Computed values

Crystal, Symmetry, Case, Functional, "r_min(Ba–As), charge state q = +1 [angstrom]", Displacement of Ba from the lattice site in charge state +1 [angstrom], "r_min(Ba–As), charge state q = 0 [angstrom]", Displacement of Ba from the lattice site in charge state 0 [angstrom], "r_min(Ba–As), charge state q = -1 [angstrom]", Displacement of Ba from the lattice site in charge state -1 [angstrom]
cubic boron arsenide, "F-43m, no. 216", Ba_{B}, DFT-r2SCAN, 2.57, 0.90, 2.61, 0.92, 2.67, 0.91